DFT results

Within PBEsol+SOC, HfMnCu3Zn (space group R3m, rhombohedral) (remark: not the ground state; doubtful: it includes the strain energy of another functional's geometry) is found to have an energy of mixing from HfCu4Zn and HfMn4Zn in the F-43m structure of 147.0 meV/atom. HfMn2Cu2Zn (space group Imm2) was studied in PBEsol (remark: doubtful: the cell and its end members may not have kept one structure), where its energy of mixing from HfCu4Zn and HfMn4Zn in the F-43m structure equals 125.7 meV/atom.